Compound  Space group  Method  Result
ZrCoNi2  P4/mmm  DFT (r2SCAN)  unscreened Drude plasma energy 3.64 eV; unscreened plasma energy (minimum over polarisation directions) 3.50 eV; lowest plasmon excitation energy 15.14 eV; solar absorptivity of the opaque material 41 %; luminous transmittance T_lum for a 10 nm thin film 8 %; spectral extent of optical hyperbolicity 0.00 eV
Mg8RuCu2  Immm  DFT (r2SCAN)  interband part of Im ε(ω) at a photon energy of 3 eV 9.6; interband part of Im ε(ω) at a photon energy of 5 eV 3.3